DFT results

When W/Cu(110) (single adatom) is calculated with transition-state theory on PBEsol with r²SCAN+rVV10's prefactor (remark: the same calculation in r2SCAN+rVV10 missed its lab check on barriers; the adatom is metastable, as it's lower once it enters or rearranges the surface; functionals disagree on its spin; the prefactor is assumed, and may be tenfold off; only a scale, as the barrier is under 3 kT), the surface exchange rate per path for the adatom at 250 °C is 3.1e+11 s⁻¹ and the surface exchange rate per path for the adatom at 400 °C is 5.2e+11 s⁻¹.